r²SCAN+rVV10 gives the reaction O-AlEt2* + H2O + H2O → O-AlEt(OH)* + C2H6 + H2O (co-reactant's ligand exchange; following O-H* + AlEt3 → O-AlEt2* + C2H6; the grafted Al is bonded to one O and one OH of the surface) on α-cristobalite SiO2(101) with 4.9 single silanols per nm² (1.63 nm² cell) an Al–O distance for the bond formed in the reaction, in the product of 1.74 Å. r²SCAN+rVV10 gives the reaction O-H* + AlCl3 → O-AlCl2* + HCl (first ligand exchange) on a-HfO2 with 6.7 OH/nm² (1.19 nm² surface cell) (remark: one patch of a glass that a learned potential made) an Al–O distance for the bond formed in the reaction, in the product of 1.76 Å. r²SCAN+rVV10 predicts that the reaction O-H* + AlMe2Cl → O-AlMeCl* + CH4 (first ligand exchange) on hydroxylated (0001) surface of α-Al2O3 with a bridging OH density of 15.3 nm⁻² (1.37 nm² surface cell) has an Al–O distance for the bond formed in the reaction, in the product of 1.74 Å.